Calculated properties

When a ZrSiSe (001) [P4/nmm]/SrCO₃ (101) [Pnma] junction is calculated with r2SCAN+rVV10 (remark: this method failed a lab check: work of separation), the interface separation energy is 0.27 J/m^2. We ran r2SCAN with HSE06 band edges on ZrMo₂/AlGaN₂ (10-10) (remark: this method failed its lab check) and found that its electron injection barrier is 1.44 eV and its hole injection barrier is 2.74 eV.